HSE06 gives IrY₂Ge (space group P2₁/m) a calculated bandgap energy of 0.0 eV. HSE06 gives Co₂Fe(112̄0) surface (space group P3̄m1) (d_slab = 7.9 Å) a calculated bandgap energy of 0.0 eV. PBEsol+SOC predicts that GaHfSc₂(110) surface (space group P4/mmm) (d_slab = 4.5 Å) has a calculated bandgap energy of 0.0 eV. r²SCAN gives a sheet of WSTe (space group Pmma) (2 ML) a calculated bandgap energy of 1.3 eV. HSE06 gives PbSr₂BaO₅ (space group P4̄2m) a calculated bandgap energy of 1.7 eV. HSE06 gives Fr8Hg2AsP3 (space group Pm) a calculated bandgap energy of 0.8 eV. HSE06 gives Zn₂Ca₃Si₄(001) surface (space group C2/m) (d_slab = 16.2 Å) a calculated bandgap energy of 0.0 eV. HSE06 predicts that Zr₃N₂ (space group R3̄c) has a calculated bandgap energy of 0.0 eV. rev-vdW-DF2 predicts that Ge6SnTe8 (space group R-3) has a calculated bandgap energy of 0.0 eV. HISS gives half-Heusler RuVSb(110) surface (d_slab = 6.3 Å) a calculated bandgap energy of 0.5 eV. TM gives Al₄Co₂Ir(0001) surface (space group R3̄m) (d_slab = 12.9 Å) a calculated bandgap energy of 0.0 eV. HISS predicts that CsIF₆(112̄0) surface (space group R3̄) (d_slab = 4.1 Å) has a calculated bandgap energy of 5.6 eV. HSE03+SOC gives AuScBa (space group P4/nmm) a calculated bandgap energy of 0.0 eV. HISS predicts that Mg4PtSi2 (space group R-3m) has a calculated bandgap energy of 0.0 eV. rVV10 gives a sheet of Mo2ReSe6 (space group Cm) (2 layers) a calculated bandgap energy of 0.0 eV. r2SCAN+SOC predicts that a sheet of WZrPdSe₆ (space group Cm) (2 ML) has a calculated bandgap energy of 0.0 eV.